DFT results

According to PBEsol, MgZn2SSe2 [I-4m2] has an elastic constant C13 of 52.38 GPa, an elastic constant C33 of 85.42 GPa, an elastic constant C44 of 29.55 GPa, a Poisson's ratio (Hill average) of 0.334, a longitudinal speed of sound in a polycrystal of 4.692 km/s and a transverse speed of sound in a polycrystal of 2.343 km/s.